Calculated properties

Within HSE06 on r²SCAN geometries, an O atom (bonded to 1 Ga and 3 Zn at 1.93 to 2.02 Å) in a-InGaZnO4 (low density, 5.53 g/cc) (defect-free, quenched sample 7) (remark: such values missed their lab check; a learned potential made the glass) is found to have a C_Q(¹⁷O) of 2.31 MHz.